1. Ga4NP3 (P-4m2): SG4 cell volume per atom 17.5 Å³ per atom